First-principles data

monoclinic HfO2(001) between TaN(001) electrodes, Ta atom (bonded to 4 N at 2.13 to 2.33 Å and 1 Ta at 3.09 Å; 2.2 Å into the electrode from the electrode's outer plane) in a stack
functional: LAK ΔSCF on r²SCAN geometries
remark: atoms' shifts narrowly missed their lab check; one small model of the interface; the stack has a lower, rebuilt form
difference of the Ta 4f binding energy from that of gaseous TaF5 (the solid's counted from the Fermi level, and the gas's from the vacuum level): -12.27 eV
core-level Ta 4f binding-energy shift (relative to the mean line inside the electrode): -0.41 eV

MgO, substitutional Zr impurity at the Mg site
functional: DD-RSH-CAM
zero phonon line (hole capture at charge +1): 6.24 eV
relaxation energy (hole capture at charge +1): 1.35 eV
mean phonon energy (hole capture at charge +1): 83 meV
lower bound on the Huang Rhys factor (hole capture at charge +1): 16.3
classical barrier to nonradiative capture (hole capture at charge +1): 4.46 eV
emission peak if radiative (hole capture at charge +1): 4.90 eV

Ru (P63/mmc), Ru divacancy
functional: RPBE
remark: the same calculation in r2SCAN missed its lab check on diffusion in compounds, but not in pure metals
formation energy: 5.11 eV

conversion of gaseous Ta((CH3)3CN)(N(CH3)2)3 and H2O into gaseous Ta((CH3)3CNH)(N(CH3)2)3(OH) via addition
functional: transition-state theory with Eckart tunneling on PW6B95-D3(BJ)//ωB97X-D3(BJ)
remark: not checked against measurements; may be far slower at low pressure
log10 of the rate constant in cm³ molecule⁻¹ s⁻¹ (100 °C, high-pressure limit): -15.9
log10 of the rate constant in cm³ molecule⁻¹ s⁻¹ (200 °C, high-pressure limit): -15.4
log10 of the rate constant in cm³ molecule⁻¹ s⁻¹ (300 °C, high-pressure limit): -15.0
log10 of the rate constant in cm³ molecule⁻¹ s⁻¹ (400 °C, high-pressure limit): -14.7

Si(111), with one H on each top Si atom, etch step (*Si)SiHCl2 → *SiH + SiCl2(g) (SiCl2 leaving), 1.15 nm² cell
functional: r²SCAN+rVV10
remark: this method missed its lab check on barriers
activation barrier: 1.97 eV
reverse barrier (from the adsorbed products): 0.33 eV
overall barrier (largest rise from any state to a later one, desorption included): 1.99 eV

In-doped Si (Fd-3m, 2.3×10²⁰ cm⁻³, 0.463 at.% substitutional In), periodic array of neutral dopants, at the undoped r2SCAN lattice, no spin-orbit coupling
functional: TASK on r²SCAN geometries
remark: the same calculation in HSE06 missed its lab check
optical effective mass (undoped host with as many holes in rigid bands): 0.305 m_e
unscreened plasma energy (undoped host with as many holes in rigid bands): 1.02 eV

reaction TiCpNCl2* + H* → TiCpNCl* + HCl* on N/Ti-terminated TiN(100)
functional: optB88-vdW//rev-vdW-DF2
remark: the same calculation in rev-vdW-DF2 missed its lab check; a lower minimum lies just before the saddle; probably too high; only an estimate, as no saddle converged; a reactant or product has no intact minimum
activation barrier from the separately adsorbed reactants: 2.22 eV

a vacancy of Mo beside a vacancy of Se in free-standing monolayer 2H-MoSe2
functional: HSE06
remark: the spin is unsure; such sites, shapes and spins missed their lab check
net spin moment (charge -1): 1 μB

alpha-quartz SiO2, F interstitial paired with a substitutional As impurity at the Si site, charge +1, spin 1/2, about C1 symmetry, nucleus: O with 2 Si at 1.60 to 1.62 Å, 4.06 Å from the atom with the most spin
functional: HSE06
net p spin on the atom (in its PAW sphere): 0.017 electrons

SiClF2* dissociation to SiF2* + Cl* on Ni-terminated δ-Ni2Si(100) (cell axes ordered b < a < c)
functional: r²SCAN+rVV10//rev-vdW-DF2
remark: the same calculation in rev-vdW-DF2 missed its lab check
activation barrier from the adsorbed reactant: 0.44 eV

rutile (TiO2), substitutional Sb impurity at the Ti site
functional: HSE06
remark: this method missed its lab check on levels
zero phonon line (hole capture at charge 0): 3.16 eV
relaxation energy (hole capture at charge 0): 0.85 eV
mean phonon energy (hole capture at charge 0): 79 meV
lower bound on the Huang Rhys factor (hole capture at charge 0): 10.9
classical barrier to nonradiative capture (hole capture at charge 0): 1.56 eV
emission peak if radiative (hole capture at charge 0): 2.31 eV

one O atom replacing one Si atom 1.5 Å under the Si-terminated (011) face of IrSi, axes b < a < c, O relaxes off the site
functional: rev-vdW-DF2
remark: metastable, as the impurity lies lower away from the site
height of O above the clean surface's top atoms: 0.48 Å
displacement of O from the lattice site: 2.25 Å
distance from O to the nearest Si: 1.72 Å
distance from O to the nearest Ir: 2.17 Å
Bader charge of O: -1.17 e
largest displacement of a host atom: 0.60 Å